Calculated properties

r2SCAN meta-GGA predicts that a neutral Ga-on-Al antisite (13-fold site) in RuGa2Al6 in P31m, #157 (27-atom cell) has a density of states within about 0.4 eV of the Fermi energy of 0.253 states/eV per atom.
GGA-PBEsol gives As substituting for Bi in La3CoBi in I4/mcm, #140 (1 in 6) a density of states within about 0.4 eV of the Fermi energy of 0.818 states/eV per atom.
r²SCAN+SOC predicts that Ge6Si9Sb in P1, #1 (close pair) (remark: doubtful: it includes the strain energy of another functional's geometry) has a defect–defect interaction energy (negative if attractive) of 0.342 eV.
PET-OMat-S (machine-learned potential) predicts that CaNi2O5 in Pmmn, #59 has a lowest q = 0 optical phonon frequency ν_opt (minus sign if imaginary) of 79.15 cm^-1.
r2SCAN meta-GGA predicts that the (10-10) surface of Sc2BiSe in R-3m (3.4 Å film) has a theoretical band gap of 0.00 eV.
GGA-PBEsol predicts that Hg substituting for Sb in La2CuSbS5 in Ima2, #46 (1 in 4) (remark: doubtful: it relaxed to a cell whose proportions differ from the given one's by over 8%) has a ΔE_sub of 1.84 eV.
DFT-LDA predicts that a neutral As vacancy (4-fold site) in Ca3Cu2Mn2As4 in P-3m1 (33-atom cell) has a density of states within about 0.4 eV of the Fermi energy of 0.357 states/eV per atom, a near-E_F spin polarization of 0.26 %, a net spin magnetisation per cell of 0.244 μB and a max. atomic spin moment m_s of 4.327 μB.
GGA-PBEsol gives Zn4Si3GeO12 in R3 a polycrystalline longitudinal elastic wave velocity v_l of 8.457 km/s, an aggregate shear-wave velocity V_S of 4.790 km/s and an elastic-constant Debye temperature T_D of 771.3 K.
r2SCAN meta-GGA gives the (110) face of manganese gallate in C2/m, #12 (11.5 Å film) (remark: not the ground state) a max. atomic spin moment m_s of 4.319 μB.
HISS predicts that the (001) face of BaY3Ru in Pmma, #51 (13.3 Å film) has a theoretical band gap of 0.00 eV.
GGA-PBEsol gives Mg4In5Ga in P-1, #2 a theoretical band gap of 0.00 eV.
HSE06 hybrid DFT predicts that the (001) face of Sr3Au2Sn2 in C2/m, #12 (15.1 Å film) has a density of states within about 0.2 eV of the Fermi energy of 0.645 states/eV per atom.
GGA-PBEsol gives sodium diselenide in P6_3/mmc, #194 a theoretical band gap of 0.44 eV.
AM05 gives Al10As3P5Sb2 in Pm, #6 a density of states within about 0.4 eV of the Fermi energy of 0.288 states/eV per atom.
Tersoff (force field) predicts that the (110) face of beryllium oxide in F-43m, #216 (10.8 Å film) has a surface energy per unit area of 0.88 J/m2.
PET-OMat-S (machine-learned potential) gives RhNiCu2 in R-3m, #166 an elastic stiffness coefficient c44 of 61.70 GPa, a Poisson's ratio (Voigt–Reuss–Hill average) of 0.315, a polycrystalline longitudinal elastic wave velocity v_l of 5.343 km/s, an aggregate shear-wave velocity V_S of 2.775 km/s and an elastic-constant Debye temperature T_D of 400.7 K.
PET-MAD-S 1.6 (machine-learned potential) predicts that BaAg2Ga3 in P6/mmm has a B_0 of 58 GPa.
r²SCAN0 gives Cd3HgBeSTe4 in Pm, #6 a theoretical band gap of 1.93 eV.
GGA-PBEsol gives a neutral Au vacancy in YAuBi2 in P4/mmm, #123 (32-atom cell) a density of states within about 0.4 eV of the Fermi energy of 0.475 states/eV per atom.
r2SCAN meta-GGA gives a neutral N interstitial in YbGa2Al2 in I4/mmm (25-atom cell) (remark: doubtful) a density of states within about 0.4 eV of the Fermi energy of 1.267 states/eV per atom.
GGA-PBEsol predicts that Hf substituting for Sc in CaScSn6 in P4/mmm, #123 (1 in 4) has a density of states within about 0.4 eV of the Fermi energy of 0.479 states/eV per atom.
DFT-LDA predicts that the (101) face of Ge2Si in I4_1/amd, #141 (11.6 Å film, hydrogen-capped) has an E_vac − E_CBM of 3.62 eV.
SevenNet-l3i5 (machine-learned potential) predicts that a neutral Y vacancy in Y2NiAl4Si2 in I4/mmm (36-atom cell, from the pure elements) has a defect formation energy of 2.62 eV.
PET-OMat-S (machine-learned potential) predicts that CoPdAu2Ni3 in Imm2, #44 has an average volume per atom of 13.6 Å^3/atom.
HSE06 hybrid DFT predicts that the (100) face of Li2ZnSiS4 in I-4, #82 (11.1 Å film) has a surface energy per unit area of 0.56 J/m2.
N12 predicts that Cd substituting for Ag in Ag2SnSSe2 in Cm (1 in 12) has a theoretical electronic gap between occupied and empty levels of 0.000 eV.
r²SCAN+SOC gives B substituting for C in Hf2Nb2CN2 in C2, #5 (1 in 5) a density of states within about 0.4 eV of the Fermi energy of 0.416 states/eV per atom.
GGA-PBEsol predicts that TiRh8 in I4/mmm, #139 has a density of states within about 0.4 eV of the Fermi energy of 1.237 states/eV per atom.
r2SCAN meta-GGA predicts that Si substituting for P in In3PSb2 in P-3m1, #164 (1 in 4) has a lattice parameter a of 4.092 Å, a lattice constant c of 10.66 Å, a mean distance between the dopant and its 6 nearest neighbours of 2.794 Å and an atomic volume change ΔΩ/Ω_0 of 0.457 %.
GGA-PBEsol predicts that PtCu2Al2 in P3m1, #156 (remark: without LO-TO splitting) has a highest-frequency Γ mode without LO–TO splitting of 364 cm^-1.
GGA-PBEsol predicts that MnPt3Sb8 in R-3 (remark: not the ground state) has a B_0 of 101 GPa.
vdW-DF2 predicts that a neutral Mo-on-Pt antisite in TiMo5PtAl in Pmm2, #25 (32-atom cell, from the pure elements) (remark: doubtful: it includes the strain energy of another functional's geometry) has a defect formation energy of 0.90 eV.